Computed values

- ScRuGa₃ [Pm3̄m], Zn atom occupying a Ga lattice site (14-fold site), substituted fraction x = 1/18: DFT (LDA) density of states within about 0.4 eV of the Fermi level 0.387 states/eV per atom
- Hf₅Ru₄Zn(101) [P4/mmm], 12.6-Å-thick slab: HSEsol theoretical band gap 0.0 eV
- wolframite-type NiMoO₄, Cr atom occupying a Ni lattice site, substituted fraction x = 1/4: DFT-PBEsol (remark: not the ground state) substitution energy -2.7 eV
- Y4GeBiTe2 [P2/m]: DFT (r2SCAN) theoretical band gap 0.0 eV
- In₇Te₁₀ [R32], Pb atom occupying an In lattice site (site 1 of 3), substituted fraction x = 1/14: r²SCAN+rVV10 net spin moment of the cell 1 μB, largest spin moment on one atom 0.106 μB
- Fe₂Zr₃Si₄(010) [C2/m], 3.9-Å-thick slab: HISS theoretical band gap 0.0 eV
- ErPdGa(001) [Pnma], 3.8-Å-thick slab: DFT-PBEsol theoretical band gap 0.0 eV
- PdSi₃P₄ [I4̄2m], Bi atom occupying a Si lattice site (site 2 of 2), substituted fraction x = 1/12: DFT (r2SCAN) theoretical gap between filled and empty levels 0.000 eV
- Ti₂Ta₅ [I4/mmm], neutral Ti vacancy, 35 atoms/cell: BEEF-vdW density of states within about 0.4 eV of the Fermi level 1.292 states/eV per atom
- ordered CdS₀.₅Se₀.₅(100) [Pmmn], 7.8-Å-thick slab: N12-SX theoretical smallest direct gap 0.977 eV
- Zn₃Se₂Te [Cc]: r²SCAN+SOC theoretical widest gap near the Fermi level 1.548 eV, theoretical gap between filled and empty levels 1.548 eV
- Ba₃Ga₅ [P6₃/mmc], neutral Ga vacancy (4-fold site), Ga-rich limit, 32-atom supercell: MACE-MPA-0 (machine-learned potential) formation energy 1.2 eV